Simulation summary

Calculations on TaTiC2 (P-6m2, hexagonal) with WC yield a volume of 10.8 Å³/atom.
With DFT (PBEsol), we obtain for Al2TeSe4 (I4/m, tetragonal) a volume of 25.1 Å³/atom.
Calculations on PdPt5Ag2 (Immm, orthorhombic) (-0.8% uniaxial deformation along [001]) with rMS-RPBEl yield a volume of 15.3 Å³/atom.
With DFT (r2SCAN), we obtain for Li9NTe3 (Pm-3m) a volume of 17.2 Å³/atom.
With DFT (r2SCAN), we obtain for CaAuGaAl2 (I4mm, tetragonal) a volume of 19.7 Å³/atom.
Calculations on W2V2SSe7 (P3m1, trigonal) with r2SCAN+rVV10 yield a volume of 20.2 Å³/atom.
With HSE06+D3(BJ), we obtain for ZrReS4 (Cm, monoclinic) a volume of 18.2 Å³/atom.
Calculations on HfZrHg2 (P4mm, tetragonal) with r2SCAN+SOC yield a volume of 21.2 Å³/atom.